Calculated properties

formula & symmetry & method & volume [Å³ per atom] \\
\hline
Zn6Mn5Ge3N14 & P1, no. 1 & r2SCAN & 11 \\